1. B1 Br1 Mg2 N2, (010)-cut slab, about 10 Å thick: DFT-PBEsol ionization potential 5.26 eV
2. BiSb3Se6 (space group P21/m), (100) surface, 11.4 Å film: HISS+SOC ionization potential 5.66 eV
3. BSe (space group P-3m1), sheet, 1 layer: rVV10 ionization potential 5.87 eV
4. monoclinic Al1 Ba2 P1 Si1 (space group P2₁/m, no. 11), (010) face, 13.0 Å film: optPBE-vdW ionization potential 3.13 eV
5. NiTaO4 (space group I41md), (100) surface, 9.8 Å film: DFT-r2SCAN ionization potential 7.30 eV
6. MgHgI2 (space group R-3m), (11-20) surface, 6.1 Å film: sX-LDA ionization potential 5.99 eV
7. orthorhombic Ag3 P1 Se4 (space group Pmn2₁, no. 31), (100) face, 15.7 Å film: rVV10 ionization potential 5.39 eV
8. Co2V2O7 (space group C2/m), (010) surface, 12.7 Å film: DFT-HSE06 (remark: doubtful) ionization potential 7.15 eV
9. tetragonal Bi1 Ca4 I1 Te2 (space group I4/mmm, no. 139), (100) face, 9.5 Å film: DFT-HSE06 ionization potential 4.22 eV
10. ilmenite-type ZnSiO3 (space group R-3), (11-20) surface, 9.5 Å film: r²SCAN+D3(BJ)-ATM ionization potential 7.41 eV
11. orthorhombic C2 K1 Na1 (space group Pnma, no. 62), (010) face, 10.9 Å film: DFT-HSE06 ionization potential 5.42 eV
12. W3MoS8 (space group Pm), sheet, 1 layer: HSE06+D3(BJ) ionization potential 6.17 eV
13. BaCrO4 (space group I41/amd), (110) surface, 8.3 Å film: DFT-PBEsol ionization potential 6.83 eV
14. WMoSe2Te2 (space group Cm), sheet, 2 layers: DFT (LDA) ionization potential 5.16 eV
15. Cu2GeO3 (space group Cc), (010) surface, 10.6 Å film: vdW-DF2 ionization potential 6.21 eV
16. monoclinic Bi2 Ca1 O4 (space group C2/m, no. 12), (001) face, 18.3 Å film: DFT-r2SCAN ionization potential 5.81 eV
17. monoclinic As1 Ba2 Ge1 N1 (space group P2₁/m, no. 11), (010) face, 6.3 Å film: DFT-PBEsol ionization potential 2.81 eV
18. monoclinic Hf1 S6 Sn1 Ti1 (space group Cm, no. 8), freestanding sheet, 3 layers: HSE06+D3(BJ) (remark: doubtful) ionization potential 7.05 eV
19. orthorhombic Nb1 Pt2 Sc1 Sn2 (space group Pmn2₁, no. 31), (100) face, 8.8 Å film: DFT-r2SCAN ionization potential 4.21 eV
20. trigonal As4 Ca1 Mg5 (space group P-3m1, no. 164), (11-20) face, 6.4 Å film: HISS ionization potential 5.06 eV
21. triclinic Au1 O6 Sc3 (space group P-1, no. 2), (100) face, 6.4 Å film: MS-B86bl ionization potential 5.74 eV
22. RbGaP (space group C2/m), (010) surface, 4.0 Å film: N12-SX ionization potential 2.17 eV
23. orthorhombic Ba2 Hf1 O1 S3 (space group Immm, no. 71), (010) face, 12.4 Å film: DFT-r2SCAN ionization potential 4.32 eV
24. Mg2CdZn2Se5 (space group I-4m2), (100) surface, 8.2 Å film: HISS ionization potential 6.70 eV